Computed values

## Hf2Ni3Rh3 [Pmmm, #47]
DFT-r2SCAN results
electronic density of states N(EF) with SO coupling: 0.43 per eV per atom
E_coh with spin-orbit coupling: 5.84 eV/atom

## Y2PtGe3 [Fmmm, #69]
DFT-r2SCAN results
electronic density of states N(EF) with SO coupling: 0.43 per eV per atom

## La5Bi4Sb [I4/m]
r2SCAN+rVV10 results
electronic density of states N(EF) with SO coupling: 0.16 per eV per atom

## Sr2Au3Zn6 [P-62m, #189]
DFT-r2SCAN results
electronic density of states N(EF) with SO coupling: 0.39 per eV per atom